Computed values

HSE06 on r²SCAN geometries run on amorphous Ga-Zn-O with Ga:Zn = 1:2, Zn atom (bonded to 4 O at 1.89 to 2.02 Å) (the higher in coupling of 2 such), quenched structure 7, no defects (remark: such values missed their lab check; a learned potential made the glass) finished: C_Q(⁶⁷Zn) = 26.7 MHz
LAK on r²SCAN geometries run on amorphous In-Zn-O with In:Zn = 1:3, Zn atom (bonded to 4 O; 2.75 Å from the defect) (the lower in coupling of 2 such) at interstitial H (charge -1; as a hydroxyl; nearest metals Zn at 2.4 Å, Zn at 2.4 Å, Zn at 2.7 Å, Zn at 2.8 Å and Zn at 2.9 Å) (remark: such values missed their lab check; a learned potential made the glass; it may ionize in a larger cell; metals trap two of the electrons, and in HSE06 such forms are almost never as stable as charge +1; includes a lasting rearrangement of the glass) finished: C_Q(⁶⁷Zn) = 15.9 MHz